Hartree-Fock run on K2CdGeSe3S (Cmm2, #35) (remark: doubtful: it includes the strain energy of another functional's geometry) finished: energy relative to the Cm order = 0.987 meV/atom
BEEF-vdW run on Cu2CdSnSe3Te (Ama2) (remark: doubtful: it includes the strain energy of another functional's geometry) finished: energy relative to the Cm order = 4.744 meV/atom
HSE run on LiCdInTe2Se (P1, #1), ordering with P1 symmetry, 50% of pairs unlike finished: energy relative to the Cm order = 25.25 meV/atom
SOGGA11-X run on Na2CdSiSeS3 (Cmm2) (remark: doubtful: it includes the strain energy of another functional's geometry) finished: energy relative to the Cm order = 0.959 meV/atom